Calculated properties

We ran r²SCAN on an O atom (bonded to 1 In, 1 Ga and 2 Zn at 1.93 to 2.32 Å) in amorphous In-Ga-Zn oxide (In:Ga:Zn = 1:3:2) (defect-free, quenched sample 1) (remark: such values missed their lab check; a learned potential made the glass) and found that its ¹⁷O quadrupole coupling constant (C_Q) is -4.35 MHz and its EFG asymmetry parameter η is 0.51.